Calculated properties

CaCu3O4 (Cmmm) / optB88-vdW / calculated VBM–CBM gap 0.0 eV
SnHgCu2Te4 (I-4) / HSE06 / calculated VBM–CBM gap 0.3 eV
Bi2O3 (P31c), -3.6% biaxial strain in the (0001) plane / WC / calculated VBM–CBM gap 1.4 eV; vs observed: unstrained Bi2O3 (α, monoclinic, P21/c): band gap = 2.85 eV
SnCaTeO6 (P312), +1% uniaxial strain along [1-100] / RS-DDH / calculated VBM–CBM gap 5.6 eV